Computed values

(100)-oriented Co3NiSiGe surface (Pmn21), 3.7-Å-thick slab | MACE-MPA-0 (machine-learned potential) | surface energy: 1.8 J m⁻²
(100)-oriented LaRhNiSnSb surface (P4/nmm), 6.6-Å-thick slab | HSE12s+SOC (remark: doubtful: it includes the strain energy of another functional's geometry) | surface energy: 1.2 J m⁻²
(010)-oriented Ga5AlP4As2 surface (Cm), 5.8-Å-thick slab | PET-OMat-S (machine-learned potential) | surface energy: 0.7 J m⁻²
(11-20)-oriented wurtzite CdO surface (P63mc), 9.1-Å-thick slab | DFT (PBEsol) | surface energy: 0.8 J m⁻² [measured: CdO (Fm-3m): mean surface energy = 0.5 J/m² (rough surface enthalpy from heat of dissolution of powder, heat of solution calorimetry)]
(110)-oriented L21 MnFe2Al surface, 4.0-Å-thick slab | PET-OMat-S (machine-learned potential) (remark: not the ground state) | surface energy: 2.3 J m⁻²
LaTaN2O (P21/m), (010) surface, 7.8 Å film | TM (remark: doubtful: it includes the strain energy of another functional's geometry) | surface energy: 1.1 J m⁻²
(111)-oriented Hf6Al2N surface (Fm-3m), 5.0-Å-thick slab | r2SCAN meta-GGA | surface energy: 1.9 J m⁻²
(10-10)-oriented MgSn5 surface (P-62m), 14.8-Å-thick slab | BEEF-vdW (remark: doubtful: it includes the strain energy of another functional's geometry) | surface energy: 0.3 J m⁻²